Calculated properties

r2SCAN gives BaPd(PO$_4$)$_2$ (C2/m, monoclinic) (at 300 K) a lattice thermal conductivity of 2.8 W/(m K), an isotopically pure lattice thermal conductivity of 2.8 W/(m K), a lattice thermal conductivity in 100 nm grains of 2.3 W/(m K), a lattice thermal diffusivity of 1.3 mm²/s and a heat capacity weighted anharmonic linewidth percent of frequency of 2.8.

r2SCAN gives Tl3PO4 (P63) (at 300 K) a lattice thermal conductivity of 0.78 W/(m K), an isotopically pure lattice thermal conductivity of 0.78 W/(m K), a lattice thermal conductivity in 100 nm grains of 0.65 W/(m K), a lattice thermal diffusivity of 0.48 mm²/s and a heat capacity weighted anharmonic linewidth percent of frequency of 4.4.

r²SCAN+U gives rubidium vanadyl phosphate (P2$_1$2$_1$2$_1$, orthorhombic) (at 300 K) a lattice thermal conductivity of 1.3 W/(m K), an isotopically pure lattice thermal conductivity of 1.3 W/(m K), a lattice thermal conductivity in 100 nm grains of 1.1 W/(m K), a lattice thermal diffusivity of 0.70 mm²/s and a heat capacity weighted anharmonic linewidth percent of frequency of 2.2.

r2SCAN predicts that skutterudite cobalt triantimonide (at 300 K) has a lattice thermal conductivity of 12 W/(m K), a lattice thermal conductivity in 100 nm grains of 4.9 W/(m K) and a lattice thermal diffusivity of 7.4 mm²/s. Experimentally, it has a thermal conductivity of 10.5 W/(m K) (skutterudite, polycrystal, 298 K, hot-pressed, 97% dense).

r²SCAN+rVV10 predicts that AuSO4 (P-1) (at 300 K) has a lattice thermal conductivity (a) of 3.8 W/(m K), a lattice thermal conductivity (b) of 1.3 W/(m K) and a lattice thermal conductivity (c) of 2.5 W/(m K).

r2SCAN gives KNa2BO3 (Pmmn) (at 300 K) a lattice thermal conductivity (b) of 2.5 W/(m K).

r²SCAN+U predicts that AgCuNiF6 (P-31c) (at 300 K) has a lattice thermal conductivity of 2.7 W/(m K), an isotopically pure lattice thermal conductivity of 2.7 W/(m K), a lattice thermal conductivity in 100 nm grains of 2.3 W/(m K), a lattice thermal diffusivity of 0.96 mm²/s, an isochoric heat capacity of 2.81 MJ/(m³ K) and a heat capacity weighted anharmonic linewidth percent of frequency of 3.0.

r2SCAN gives LaCu$_7$O$_{12}$ (Im$\bar{3}$, cubic) (at 600 K) a lattice thermal conductivity of 8.3 W/(m K), a lattice thermal conductivity in 100 nm grains of 5.4 W/(m K) and a lattice thermal diffusivity of 2.1 mm²/s.

r2SCAN gives α-sodium metavanadate (C2/c, monoclinic) (at 300 K) a lattice thermal conductivity (a) of 1.6 W/(m K), a lattice thermal conductivity (b) of 1.2 W/(m K) and a lattice thermal conductivity (c) of 3.6 W/(m K).

r2SCAN gives SrO3 (Aea2) (at 300 K) a lattice thermal conductivity (a) of 3.1 W/(m K), a lattice thermal conductivity (b) of 3.2 W/(m K) and a lattice thermal conductivity (c) of 2.5 W/(m K).

r²SCAN+U predicts that WP3O9 (Cc) (at 300 K) has a lattice thermal conductivity (a) of 1.3 W/(m K).

r²SCAN+U gives KNiAl$_2$(PO$_4$)$_3$·2H$_2$O (C2/c, monoclinic) (at 300 K) a lattice thermal conductivity of 1.9 W/(m K), an isotopically pure lattice thermal conductivity of 1.9 W/(m K), a lattice thermal diffusivity of 0.83 mm²/s and a heat capacity weighted anharmonic linewidth percent of frequency of 2.7.

r²SCAN+U predicts that β-manganese dioxide (at 300 K) has a lattice thermal conductivity (a) of 48 W/(m K) and a lattice thermal conductivity (b) of 48 W/(m K). In the lab, MnO2 (phase not stated) shows a thermal conductivity of 7.234 W/(m K) (298 K).

r2SCAN gives Ba$_3$SrZn$_2$W$_2$O$_{12}$ (R3m, rhombohedral) (at 300 K) a lattice thermal conductivity (a) of 1.9 W/(m K), a lattice thermal conductivity (b) of 1.9 W/(m K) and a lattice thermal conductivity (c) of 1.9 W/(m K).

r²SCAN+U predicts that BaNi(SO4)2 (C2/m) (at 300 K) has a lattice thermal conductivity of 1.8 W/(m K), an isotopically pure lattice thermal conductivity of 1.9 W/(m K), a lattice thermal conductivity in 100 nm grains of 1.6 W/(m K), a lattice thermal diffusivity of 0.92 mm²/s and a heat capacity weighted anharmonic linewidth percent of frequency of 3.7.

r²SCAN+U gives ZnNiP$_4$O$_{12}$ (C2/c, monoclinic) (at 300 K) a lattice thermal conductivity (a) of 2.1 W/(m K), a lattice thermal conductivity (b) of 2.7 W/(m K) and a lattice thermal conductivity (c) of 2.1 W/(m K).

r²SCAN+U gives iron fluorosulfate (C2/c, monoclinic) (at 300 K) a lattice thermal conductivity (a) of 6.9 W/(m K), a lattice thermal conductivity (b) of 2.5 W/(m K) and a lattice thermal conductivity (c) of 6.0 W/(m K).

r2SCAN predicts that zinc disulfate (P$\bar{1}$, triclinic) (at 300 K) has a lattice thermal conductivity (a) of 2.4 W/(m K), a lattice thermal conductivity (b) of 2.1 W/(m K) and a lattice thermal conductivity (c) of 1.6 W/(m K).

r2SCAN gives La2(CN2)3 (C2/m) (at 300 K) a lattice thermal conductivity (a) of 4.0 W/(m K), a lattice thermal conductivity (b) of 5.4 W/(m K) and a lattice thermal conductivity (c) of 8.5 W/(m K).

r2SCAN gives strontium sulfate (P6$_4$22, hexagonal) (at 300 K) a lattice thermal conductivity of 3.0 W/(m K), an isotopically pure lattice thermal conductivity of 3.1 W/(m K), a lattice thermal conductivity in 100 nm grains of 2.3 W/(m K), a lattice thermal diffusivity of 1.8 mm²/s and a heat capacity weighted anharmonic linewidth percent of frequency of 1.9. In experiments on SrSO4 (celestite, Pnma), the thermal conductivity is 1.88 W/(m K) (single crystal, 273 K, crystal orientation unknown).

r2SCAN predicts that Y2Mo3O12 (Pba2) (at 300 K) has a lattice thermal conductivity of 1.2 W/(m K), an isotopically pure lattice thermal conductivity of 1.2 W/(m K), a lattice thermal conductivity in 100 nm grains of 1.0 W/(m K), a lattice thermal diffusivity of 0.64 mm²/s and a heat capacity weighted anharmonic linewidth percent of frequency of 3.6.

r2SCAN predicts that phosphorus pentoxide (Fdd2, orthorhombic) (at 300 K) has a lattice thermal conductivity of 4.8 W/(m K), an isotopically pure lattice thermal conductivity of 4.8 W/(m K), a lattice thermal conductivity in 100 nm grains of 3.9 W/(m K), a lattice thermal diffusivity of 2.5 mm²/s and a heat capacity weighted anharmonic linewidth percent of frequency of 1.3.

r2SCAN predicts that NaLa$_2$(CO$_3$)$_3$F (P$\bar{6}$m2, hexagonal) (at 300 K) has a lattice thermal conductivity (c) of 2.9 W/(m K).

r²SCAN+U predicts that manganese(III) sulfate (R$\bar{3}$, rhombohedral) (at 600 K) has a lattice thermal conductivity of 1.4 W/(m K), an isotopically pure lattice thermal conductivity of 1.4 W/(m K), a lattice thermal diffusivity of 0.49 mm²/s and a heat capacity weighted anharmonic linewidth percent of frequency of 4.1.

r2SCAN gives NaYRuH$_6$ (F$\bar{4}$3m, cubic) (at 300 K) a lattice thermal conductivity of 14 W/(m K), an isotopically pure lattice thermal conductivity of 14 W/(m K), a lattice thermal conductivity in 100 nm grains of 9.1 W/(m K), a lattice thermal diffusivity of 6.5 mm²/s and a heat capacity weighted anharmonic linewidth percent of frequency of 0.94.

r2SCAN gives Cu3GeO2(PO4)2 (P21/m) (at 300 K) a lattice thermal conductivity (a) of 3.2 W/(m K), a lattice thermal conductivity (b) of 2.8 W/(m K) and a lattice thermal conductivity (c) of 2.2 W/(m K).

r2SCAN gives NbP$_4$O$_{12}$ (C2/c, monoclinic) (at 300 K) a lattice thermal conductivity (a) of 3.3 W/(m K), a lattice thermal conductivity (b) of 1.8 W/(m K) and a lattice thermal conductivity (c) of 1.8 W/(m K).

r2SCAN predicts that Ca2VO3(AsO4) (Cm) (at 300 K) has a lattice thermal conductivity (a) of 4.5 W/(m K), a lattice thermal conductivity (b) of 3.4 W/(m K) and a lattice thermal conductivity (c) of 3.8 W/(m K).

r2SCAN gives Cs$_2$PtTeO$_6$ (P$\bar{3}$m1, trigonal) (at 300 K) a lattice thermal conductivity (a) of 0.65 W/(m K), a lattice thermal conductivity (b) of 0.65 W/(m K) and a lattice thermal conductivity (c) of 28 W/(m K).

r2SCAN gives Zn$_4$B$_6$O$_{13}$ (I$\bar{4}$3m, cubic) (at 600 K) a lattice thermal conductivity of 13 W/(m K), a lattice thermal conductivity in 100 nm grains of 6.7 W/(m K), a lattice thermal diffusivity of 3.4 mm²/s and a heat capacity weighted anharmonic linewidth percent of frequency of 1.9.

r2SCAN gives Ba$_2$SrB$_6$O$_{12}$ (R$\bar{3}$c, rhombohedral) (at 300 K) a lattice thermal conductivity (a) of 2.2 W/(m K), a lattice thermal conductivity (b) of 2.2 W/(m K) and a lattice thermal conductivity (c) of 2.0 W/(m K).

r2SCAN gives C$_2$HN$_3$ (Cmc2$_1$, orthorhombic) (at 600 K) a lattice thermal conductivity (c) of 61 W/(m K).